Computed values

Mo(CH3C(CH2)(CH3)N)/Mo(111) by rev-vdW-DF2 (remark: this method missed its lab check) => formation energy taking Mo(s), CH4(g), NH3(g) and H2(g) as the reference states 1.82 eV
nitrogen incorporated in place of oxygen in an amorphous InGaZnO4 network quenched at 3 kelvin per picosecond, O site, d(O–Ga) = 1.84, 1.86 Å and d(O–In) = 2.20 Å in the pristine structure, EF = E_CBM, chemical potentials from ½N2 and ½O2 by DD-PBE0 (remark: a learned potential made the glass; not checked against measurements, and a related check on crystals missed; one site in one model; includes a lasting rearrangement of the glass) => formation energy at charge +1 6.37 eV
atomic O on CH2CHCHCH2-precovered Ru(0001) (2.0 CH2CHCHCH2/nm²), 1.02 nm² surface supercell by r2SCAN+rVV10//rev-vdW-DF2 (remark: the same calculation in rev-vdW-DF2 missed its lab check on clean surfaces) => energy of formation from H2O(g) and H2(g) -0.65 eV, adsorption energy difference from the bare surface (positive if weaker) 0.07 eV